Within HSE06 on r2SCAN geometries, a Ga atom (bonded to 4 O at 1.80 to 1.88 Å) in amorphous phase of InGaZnO4 (270 K/ps quench) (defect-free quenched configuration #2) (remark: such values missed their lab check; a learned potential made the glass) is found to have a quadrupole coupling C_Q of ⁷¹Ga of 14.5 MHz.